Simulation summary

crystal; space group; system; method; result
InGa₃Al₂P₂As₄; P1; uniaxially strained by +1% along [100]; HSE06@PBE; calculated minimum vertical band gap 1.774 eV
Ag₂AsO₃F; C2/c; uniaxially strained by -4.5% along [100]; DFT (PBEsol); "energy difference ΔE with respect to the unstrained lattice 2.594 meV/atom; longitudinal stress in uniaxial tension (+) or compression (−) -1.114 GPa"